Computed values

Compound & Space group & Functional & Result \\
\hline
HfLa$_{3}$P$_{4}$ & No. 65 & r2SCAN & volume 24.8 Å³/atom \\
Li2Co(CO3)2 & P21/c & r2SCAN+U & magnetic moment 0.00 Bohr magnetons per atom \\